DFT results

Within HSE06 hybrid DFT, a C vacancy with added H near the interface of nitrided SiO2 on the polar faces of 4H-SiC (3.8 Å into the 4H-SiC from interface 1, the Si face, (0001), of 4H-SiC against nitrided SiO2) (remark: one site in one model; a metastable level; this method missed its lab check) is found to have an E_t − E_v (+3/+2), 4H-SiC of 0.75 eV and an E_t − E_v (+2/+1), 4H-SiC of 0.65 eV.